Formula; Symmetry; Case; Functional; Result
TiTa3; P4/mmm; -; LDA; "mean density of states in a window of roughly ±0.2 eV centred on E_F 1.555 states/eV per atom; avg. Fermi velocity v_F 4.241 10⁵ m/s"
NiCuRu2; #99; -; r2SCAN; "mean density of states in a window of roughly ±0.2 eV centred on E_F 1.091 states/eV per atom; avg. Fermi velocity v_F 3.515 10⁵ m/s; intraband plasma frequency ω_p (isotropic average) 6.079 eV; Drude plasma frequency for light polarized in the basal plane 6.555 eV; Drude plasma energy ħω_p along the c axis 4.991 eV; ⟨ρλ⟩ (orientational average) 5.764 10⁻¹⁶ Ω m²"
Ga2Fe2YC; #123; +3% equibiaxial strain in (001); LDA; "mean density of states in a window of roughly ±0.2 eV centred on E_F 0.864 states/eV per atom; strain energy 28.60 meV atom⁻¹; ⟨σ_∥⟩ (tension positive) 11.02 GPa"
YGe3; #63; uniaxial strain ∥ [010]: -2%; v2-sregTM; mean density of states in a window of roughly ±0.2 eV centred on E_F 0.322 states/eV per atom
SnGa2Zn2; #164; lattice fixed to that of Au2Ga2Sn; HSE06; mean density of states in a window of roughly ±0.2 eV centred on E_F 0.382 states/eV per atom
L12 InMg3; -; -; r2SCAN; "mean density of states in a window of roughly ±0.2 eV centred on E_F 0.368 states/eV per atom; avg. Fermi velocity v_F 10.89 10⁵ m/s; intraband plasma frequency ω_p (isotropic average) 7.845 eV; ⟨ρλ⟩ (orientational average) 9.554 10⁻¹⁶ Ω m²"
CoRu3La2; #166; -; r2SCAN; "mean density of states in a window of roughly ±0.2 eV centred on E_F 0.813 states/eV per atom; near-E_F spin polarization -29.34 %; largest local magnetic moment (spin contribution) 1.688 μB"
TaO; #166; pressure: 4 GPa; LDA; "mean density of states in a window of roughly ±0.2 eV centred on E_F 0.404 states/eV per atom; avg. Fermi velocity v_F 8.200 10⁵ m/s"